First-principles data

In4Sb4SeSTe10 [P1] / DFT (LDA) (remark: doubtful: it includes the strain energy of another functional's geometry) / energy of mixing from In2Sb2SeTe5 and In2Sb2STe5 in the Cm structure 0.140 meV/atom